compound	case	method	shortest Ge–Ge bond [Å]	longest Ge–Ge bond length [Å]	substrate–adsorbate bond distance d(Ge–O) [Å]
bare Ge(100), with buckled dimers (p(2×2))	surface Ge atom (bonded to 3 Ge, and to O of the adsorbate; 0.6 Å below the adsorbate-free surface's top heavy atom) beside intact adsorbed hexafluoroacetylacetone (enol), coverage 0.78 per nm²	r2SCAN+rVV10	2.45	2.48	1.89